Computed values

Within DFT (r2SCAN), substitutional Ni on Si sites at the (110) twin boundary of MnP-type NiSi (interface area per antisite atom A = 0.68 nm²) (remark: not checked against measurements) is found to have an E<sub>seg</sub> at the most stable segregation site, relative to a substitutional site in bulk NiSi (negative if bound) of -1.03 eV.